Computed values

crystal; space group; method; extinction coefficient k of the film at 365 nm; real part of the film's complex refractive index at 365 nm
InTi2C MAX phase; -; r2SCAN, with independent particles; 2.20; 2.94
Cu3PdLa4; Pmm2; r2SCAN, with independent particles; 2.28; 2.14
SrSi2; P6/mmm; r2SCAN, with independent particles; 1.93; 2.49
HgPr2O2; I4/mmm; r2SCAN, with independent particles; 0.31; 1.97
Cd2RhSr; Cmcm; r2SCAN, with independent particles; 2.33; 1.23
GaRa3; P63/m; r2SCAN, with independent particles; 2.38; 1.15
Y6Co2In; Immm; r2SCAN, with independent particles; 2.57; 1.95
Gd4AsSe3; I4/mmm; r2SCAN, with independent particles; 0.83; 2.45
Heusler ScNi2Sn; Fm-3m; r2SCAN, with independent particles; 2.11; 3.02
SnCrAgSe2S2; Imm2; r2SCAN with the gap of HSE06, with independent particles; 1.29; 3.26
SbSiTe3; R-3; r2SCAN with the gap of HSE06, with independent particles; 3.54; 2.78
Cu6Ag; Immm; r2SCAN, with independent particles; 2.22; 1.31